Formula, Symmetry, System, Method, Result
K₂HgTe₂ (010) surface, "C2/m, no. 12", 10.6 Å thin film, HISS, calculated VBM–CBM gap 2.81 eV
Ca₂Pd₃NiAs₄, "P4̄m2, no. 115", -, DFT-LDA, DOS within ~0.4 eV of EF 0.523 states/eV per atom